crystal & case & theory & remark & work function of the surface without the monolayer [eV] \\
\hline
bare Al(111) & ordered monolayer of the carboxylic acid C7HF5O2 (R-COOH → RCOO* + ½ H2, R = pentafluorophenyl), 2.9 molecules per nm², 1 per cell & optB88-vdW on rev-vdW-DF2 geometries & not checked against measurements; noisy by about 0.05 eV & 4.20 \\
bare Ta(110) & ordered monolayer of the amine C6H7N (R-NH2 → RNH2*, R = phenyl), 3.72 molecules per nm², 2 per cell & r2SCAN+rVV10 on rev-vdW-DF2 geometries & not checked against measurements & 5.02 \\
bare (111)-oriented iridium surface & ordered monolayer of the thiol C10H5F17S (R-SH → RS* + ½ H2, R = 1H,1H,2H,2H-perfluorodecyl), 2.24 molecules per nm², 1 per cell & rev-vdW-DF2 & not checked against measurements & 5.79 \\